free-standing (-101) slab of monoclinic (P21/c) ZrO2 with 8 cation layers, with 4 adsorbed H2O per face in a 35 Å² surface unit cell by LDA on r2SCAN+rVV10 geometries (remark: the same calculation in r2SCAN+rVV10 missed its lab check) -> specific surface energy (mean of both faces, relative to the crystal and free H2O at 0 K) -1.08 J/m^2, mean H2O uptake energy per molecule, relative to the adsorbate-free film (negative if downhill) -1.436 eV
a free-standing (010) film of 6 cation layers cut from monoclinic (P21/c) HfO2, with 2 × (O added as a peroxide) on each face per 26 Å² cell by LDA on r2SCAN+rVV10 geometries (remark: not checked against measurements) -> specific surface energy (mean of both faces, relative to the crystal and free O2 at 0 K) 1.24 J/m^2, relative energy (references: bulk monoclinic P21/c and free O2, 0 K) 339.8 meV per cation, energy change on O2 uptake by the bare film to form peroxide, per oxygen atom added (negative if favored) -0.406 eV, absolute difference in E_vac between the top and bottom surfaces 0.01 eV
free-standing (-101) slab of monoclinic (P21/c) Hf0.5Zr0.5O2 with 6 cation layers, Hf and Zr alternating from plane to plane, clean and uncapped by one-shot HSE06 on r2SCAN+rVV10 orbitals and geometries (remark: not checked against measurements) -> specific surface energy (mean of both faces) 1.37 J/m^2, energy with respect to the bulk monoclinic (P21/c) phase 498.3 meV per cation